rev-vdW-DF2 run on single Cd atom on unsupported 1H-phase TaS2 monolayer with one substitutional O at an upper-face S site, where it lands from above (remark: the same calculation in r2SCAN+rVV10 missed its lab check) finished: signed height from the midplane of the layer, positive above = 3.31 Å
r²SCAN+rVV10 run on Sr adatom on freestanding 1T-PtSe2 (monolayer) with an isolated Pt vacancy, at the transition state for passing through finished: signed height from the midplane of the layer, positive above = -2.24 Å, Bader charge of Sr = 1.50 e, Hirshfeld magnetic moment of Sr = 0.00 μ_B, net spin magnetization = 0.0 μ_B, d_min(Sr–Pt) = 2.99 Å, d_min(Sr–Se) = 3.04 Å
r²SCAN+rVV10 run on isolated Ru atom on free-standing monolayer h-BN with a 55-77 Stone-Wales defect, where it lands from above (remark: this method missed its lab check; the atom heals the defect) finished: signed height from the midplane of the layer, positive above = 1.60 Å